{"formula": "bare Si(100), with buckled dimers (p(2×2))", "case": "Cl atom (bonded to Si of the surface) of reacted SiH2Cl2 (split into ClH2Si (on Si) and Cl (on Si)), coverage 0.85 per nm²", "xc": "HSE06 ΔSCF on r²SCAN+rVV10 geometries", "remark": "its lab check passed, but had no case like this; other products may be lower", "BE(Cl 2p3/2) relative to E_vac of the surface prior to adsorption (single-line experimental calibration) [eV]": 204.00}
{"formula": "clean Ru(0001) surface", "case": "Cl atom (bonded to 3 Ru of the surface) of the adsorbed product of the step WCl5 → WCl4* + Cl*, at a coverage of 0.99/nm²", "xc": "PBEsol ΔSCF on r²SCAN+rVV10 geometries", "remark": "its lab check passed, but had no case like this; the product may have lower forms", "binding energy of the Cl 2p3/2 photoemission line (zero at the Fermi level, calibrated using one measured line) [eV]": 198.98}